Computed values

Nb2SiSTe (space group P3m1)
functional: TASK
density of states within about 0.2 eV of the Fermi level: 0.307 states/eV per atom

Fe2Co (space group P-3m1), (0001) plane strained biaxially by -1.2%
functional: PBEsol+SOC
density of states within about 0.2 eV of the Fermi level: 0.763 states/eV per atom
largest spin moment on one atom: 2.476 μB
largest orbital moment on one atom, in size: 0.081 μB

TaW3Cu2 (space group Cmmm), ε_[010] = +3%, uniaxial
functional: optB88-vdW
calculated band gap: 0.0 eV

AgAlSnSe4 (space group I-4)
functional: SCAN
remark: doubtful
hole mass (harmonic mean over directions): 0.387 m_e

CaLaPt2Ni6B2 (space group P6/mmm), (0001) plane strained biaxially by +2%
functional: r2SCAN meta-GGA
density of states within about 0.4 eV of the Fermi level: 0.454 states/eV per atom
energy relative to the unstrained cell: 10.05 meV/atom
mean in-plane stress, positive in tension: 5.791 GPa

HfTiIr4Zn2 (space group I-4m2), -0.8% biaxial strain in the (001) plane
functional: r2SCAN meta-GGA
density of states within about 0.4 eV of the Fermi level: 0.374 states/eV per atom
energy relative to the unstrained cell: 0.154 meV/atom
mean in-plane stress, positive in tension: -0.216 GPa

AuSnP (space group C2)
functional: r2SCAN meta-GGA
volume: 23 Å³/atom

Li2CoCrO4 (space group C2/m), uniaxial strain ∥ [001]: +1.5%, transverse dimensions constant
functional: HSE06 hybrid DFT
net moment: 0.0 μB/atom